First-principles data

With r2SCAN, we obtain for hexagonal GdNiSi in P-6m2 a net moment of 2.5 μB/atom.